Calculated properties

At the r2SCAN level, rhombohedral intermetallic Au2Cu3 in R-3m shows a formation enthalpy of 0.05 eV per atom.

At the BLYP level, the (001) face of orthorhombic niobium nickel arsenide (NbNiAs) in Pnma (7.2 Å thick film) shows a work function φ of 3.40 eV.